First-principles data

At the AM05+SOC level, cubic ordered Ta0.75Nb0.25 (space group Fm-3m) shows a V/N of 17.5 Å³ per atom. At the PET-OMat-S (machine-learned potential) level, trigonal CaScLi2Ga2 (space group P-3m1) (under biaxial strain of +3% in the (0001) plane) shows a strain energy of 11.46 meV atom⁻¹ and an average in-plane stress (tensile positive) of 2.764 GPa. According to r2SCAN, wurtzite MgSe (space group P6_3mc) (remark: without LO-TO splitting) has a maximum zone-center phonon frequency (no LO-TO splitting) of 296 cm-1. At the HSE06+D3 level, rhombohedral COS (space group R3m) (pressurized to 3 GPa) shows a min. optical phonon freq. at Γ (imag. as negative) of 142.7 cm-1.